PET-MAD-S 1.6 (machine-learned potential) run on ordered PbSe0.4Te0.6(11-20) surface in #166, film 6.7 angstroms in thickness finished: surface energy σ = 0.48 J/m²
AM05 run on Ta3W2Mo(010) surface in #65, film 6.8 angstroms in thickness (remark: doubtful: it includes the strain energy of another functional's geometry) finished: surface energy σ = 3.36 J/m²
DFT-HSE06 run on ScTiSnN(10-10) surface in #186, film 13.7 angstroms in thickness (remark: doubtful: it includes the strain energy of another functional's geometry) finished: surface energy σ = 1.90 J/m²
SevenNet-0 (machine-learned potential) run on Ca2PdAu(010) surface in #11, film 6.7 angstroms in thickness finished: surface energy σ = 0.61 J/m²
DFT-r2SCAN run on Ti5WRu4(110) surface in #123, film 8.6 angstroms in thickness finished: surface energy σ = 2.82 J/m²
DFT-r2SCAN run on LaAlSi2(11-20) surface in #164, film 4.2 angstroms in thickness finished: surface energy σ = 1.02 J/m²
DFT-r2SCAN run on CoPdSi(100) surface in #129, film 3.5 angstroms in thickness finished: surface energy σ = 1.91 J/m²
PET-OMat-S (machine-learned potential) run on Fe2Pt3Al in Cmmm, (010) surface, 17.5 Å film finished: surface energy σ = 1.83 J/m²
MS-B86bl run on Rb2TcBr2I4 in C2/m, (110) surface, 12.3 Å film (remark: doubtful: it includes the strain energy of another functional's geometry) finished: surface energy σ = 0.00 J/m²
MACE-MPA-0 (machine-learned potential) run on Pd3AuSn(001) surface in #15, film 9.2 angstroms in thickness finished: surface energy σ = 0.92 J/m²
DFT-PBEsol run on vacancy-ordered double perovskite Cs2TeBr6(111) surface, film 18.8 angstroms in thickness finished: surface energy σ = 0.06 J/m²
DFT-HSE06 run on BeZn2Te3 in Imm2, (100) surface, 6.3 Å film finished: surface energy σ = 0.33 J/m²